Simulation summary

Crystal, Case, Functional, Remark, Result
"SiH2Cl2 adsorbed on bare tetragonal SrTiO3(001), SrO-ended", "coverage 0.83 per nm², intact", r²SCAN+rVV10, the real surface's reconstruction is left out; a bond of the surface opens, adsorbate net charge from Bader analysis -0.09 e; adsorption-induced vacuum level shift 1.50 eV
rutile germania, "Hg_Ge, net spin 1 μB at charge -1 and 0 μB at charge -2", HSE06, such energies were too low in their lab check, "vertical emission energy for recombination of a conduction band electron with the defect in charge state -1 0.39 eV; optical ionization energy (vertical) for electron detrapping from charge -2 2.26 eV; vertical PL energy, valence band hole captured by the defect at q = -2 1.51 eV; vertical absorption energy for exciting a valence band electron to the defect at charge -1 3.39 eV"